According to rev-vdW-DF2, ordered ReS0.75Se1.25 (P3m1, #156) (using the W4S3Se5 cell parameters) has a magnetic moment of 0.00 μB per atom.

According to GGA-PBEsol, KMnS2 (I-4m2, #119) (remark: not the ground state) has a magnetic moment of 1.00 μB per atom.

At the r2SCAN+rVV10 level, NbTi2 (Fd-3m, #227) shows a magnetic moment of 0.71 μB per atom.

According to PBEsol+SOC, MnRh2Al3 (P4/mmm) has a magnetic moment of 0.36 μB per atom.